Simulation summary

According to r²SCAN+rVV10, the reaction PH3(g) → PH2* + H* (dissociative adsorption; PH2 goes to the Ga atom and H to the As atom) at two bonded surface atoms (bare Ga and bare As) on clean (2×2)-reconstructed GaAs(111)A surface (1.66 nm² cell) has a length of the new P-Ga bond in the product of 2.34 Å and a length of the new H-As bond in the product of 1.51 Å.